Computed values

compound  symmetry  case  measured  functional  remark  result
TaWS4  P-3m1  -  -  LDA  doubtful  N(E) within ~0.4 eV of E$_F$ 0.323 states/eV per atom
VTaNb2N4  P3m1  P3m1 order with 9% unlike pairs  -  LDA  -  N(E) within ~0.4 eV of E$_F$ 0.185 states/eV per atom
ordered W$_{0.5}$Mo$_{0.5}$N  No. 12  -  -  PBE  doubtful: the average over energy may be far from the value at the Fermi level itself, and can even change the other way  N(E) within ~0.4 eV of E$_F$ 0.458 states/eV per atom
FeS  No. 190  -  FeS (hexagonal): ordered moment = 4 μB (for Fe, neutron diffraction)  rev-vdW-DF2  -  N(E) within ~0.4 eV of E$_F$ 1.025 states/eV per atom; degree of spin polarisation around E$_F$ -26.15 %; largest local spin magnetic moment μ$_{spin}$ 0.664 Bohr magnetons; energy relative to the P63/mmc phase -10.81 meV atom⁻¹
Ag$_8$LuRbSb$_4$  No. 12  -  -  r²SCAN  -  N(E) within ~0.4 eV of E$_F$ 0.183 states/eV per atom
HfTi$_2$CN$_2$  No. 44  -  -  PBEsol  -  N(E) within ~0.4 eV of E$_F$ 0.343 states/eV per atom
HfTiVN3  P3m1  -  -  r²SCAN  -  N(E) within ~0.4 eV of E$_F$ 0.508 states/eV per atom
VNb$_2$Ti$_3$N$_6$  No. 38  (001) plane strained biaxially by +3%, remaining dimensions unchanged  -  PBEsol  -  N(E) within ~0.4 eV of E$_F$ 0.489 states/eV per atom